[rev-vdW-DF2] CCHCHCHO* on Mo(321): shortest bond from adsorbate C to surface Mo = 2.06 Å, shortest bond from adsorbate O to surface Mo = 2.16 Å, longest C-C bond length within the adsorbate = 1.46 Å, longest C-H bond length within the adsorbate = 1.12 Å, C-O bond length within the adsorbate = 1.44 Å